DFT results

amorphous InGaZnO4 with a low mass density of 4.75 g cm⁻³, O atom (bonded to 1 In and 2 Ga at 1.81 to 2.18 Å), defect-free, quenched sample 8 | HSE06 on r²SCAN geometries (remark: such values missed their lab check; a learned potential made the glass) | ¹⁷O NMR quadrupolar coupling parameter C_Q: 6.05 MHz
amorphous In-Ga-Zn oxide (In:Ga:Zn = 3:1:1), O atom (bonded to 4 Zn at 1.96 to 2.05 Å), defect-free, quenched sample 4 | HSE06 on r²SCAN geometries (remark: such values missed their lab check; a learned potential made the glass) | ¹⁷O NMR quadrupolar coupling parameter C_Q: -0.84 MHz
a-In–Ga–Zn–O with cation ratio In:Ga:Zn = 1:1:4, O atom (bonded to 1 In and 3 Zn; 3.44 Å from the defect) at an O vacancy holding one H (charge -1; as H on metal; the missing O was bonded to 4 Zn; nearest metals Zn at 1.1 Å, Zn at 1.6 Å, Zn at 2.2 Å, Zn at 3.2 Å and Zn at 3.3 Å) | LAK on r²SCAN geometries (remark: such values missed their lab check; a learned potential made the glass; metals trap two of the electrons, and in HSE06 such forms are almost never as stable as charge +1; includes a lasting rearrangement of the glass) | ¹⁷O NMR quadrupolar coupling parameter C_Q: 2.54 MHz
a-In–Ga–Zn–O with cation ratio In:Ga:Zn = 1:2:1, O atom (bonded to 1 In and 2 Ga at 1.86 to 2.22 Å), defect-free, quenched sample 2 | r²SCAN (remark: such values missed their lab check; a learned potential made the glass) | ¹⁷O NMR quadrupolar coupling parameter C_Q: 4.82 MHz | EFG asymmetry parameter η: 0.65
non-crystalline In-Zn oxide of metal composition In:Zn = 1:1, O atom (bonded to 1 In and 3 Zn; 3.08 Å from the defect) at an O vacancy (charge +2; the missing O was bonded to 1 In and 3 Zn; nearest metals Zn at 1.9 Å, In at 2.1 Å, Zn at 2.2 Å, Zn at 3.1 Å and Zn at 3.2 Å) | LAK on r²SCAN geometries (remark: such values missed their lab check; a learned potential made the glass; the sign means little, as η is near 1) | ¹⁷O NMR quadrupolar coupling parameter C_Q: -1.07 MHz
a-In–Ga–Zn–O with cation ratio In:Ga:Zn = 1:1:2, O atom (bonded to 1 In and 3 Zn; 3.12 Å from the defect) at an O vacancy (charge +2; the missing O was bonded to 1 In and 3 Zn; nearest metals In at 2.1 Å, Zn at 2.3 Å, Zn at 2.5 Å, Zn at 2.8 Å and Ga at 3.4 Å) | r²SCAN (remark: such values missed their lab check; a learned potential made the glass) | ¹⁷O NMR quadrupolar coupling parameter C_Q: 1.57 MHz | EFG asymmetry parameter η: 0.59
a-In–Ga–Zn–O with cation ratio In:Ga:Zn = 3:1:2, O atom (bonded to 3 In and 1 Zn; 3.33 Å from the defect) at an O vacancy (charge 0; the missing O was bonded to 3 In and 1 Zn; nearest metals Zn at 1.6 Å, In at 1.9 Å, In at 2.5 Å, In at 2.9 Å and In at 3.1 Å) | HSE06 on r²SCAN geometries (remark: such values missed their lab check; a learned potential made the glass; it may ionize in a larger cell; the sign means little, as η is near 1) | ¹⁷O NMR quadrupolar coupling parameter C_Q: -3.34 MHz
amorphous In-Ga-Zn oxide (In:Ga:Zn = 4:1:1), O atom (bonded to 3 In and 1 Ga at 1.84 to 2.46 Å), defect-free, quenched sample 2 | r²SCAN with semicore states (remark: such values missed their lab check; a learned potential made the glass) | ¹⁷O NMR quadrupolar coupling parameter C_Q: 1.73 MHz
non-crystalline In-Ga oxide of metal composition In:Ga = 1:5, O atom (bonded to 3 Ga; 3.47 Å from the defect) at interstitial H (charge -1; as H on metal; nearest metals Ga at 1.6 Å, Ga at 2.6 Å, Ga at 3.1 Å, Ga at 3.2 Å and Ga at 3.3 Å) | LAK on r²SCAN geometries (remark: such values missed their lab check; a learned potential made the glass; usually not the lowest form at this charge) | ¹⁷O NMR quadrupolar coupling parameter C_Q: -4.15 MHz
a-In–Ga–Zn–O with cation ratio In:Ga:Zn = 5:1:3, O atom (bonded to 4 In; 2.93 Å from the defect) at an O vacancy holding one H (charge +1; as H on metal; the missing O was bonded to 3 In and 1 Zn; nearest metals In at 2.0 Å, In at 2.2 Å, Zn at 2.2 Å, In at 2.7 Å and In at 3.5 Å) | HSE06 on r²SCAN geometries (remark: such values missed their lab check; a learned potential made the glass) | ¹⁷O NMR quadrupolar coupling parameter C_Q: 3.35 MHz
a-In–Ga–Zn–O with cation ratio In:Ga:Zn = 1:3:2, O atom (bonded to 2 Ga at 1.80 to 1.82 Å), defect-free, quenched sample 7 | r²SCAN with semicore states (remark: such values missed their lab check; a learned potential made the glass) | ¹⁷O NMR quadrupolar coupling parameter C_Q: 5.95 MHz
amorphous In-Ga oxide (In:Ga = 1:1), O atom (bonded to 2 In and 1 Ga at 1.86 to 2.22 Å), defect-free, quenched sample 2 | LAK on r²SCAN geometries (remark: such values missed their lab check; a learned potential made the glass) | ¹⁷O NMR quadrupolar coupling parameter C_Q: 4.88 MHz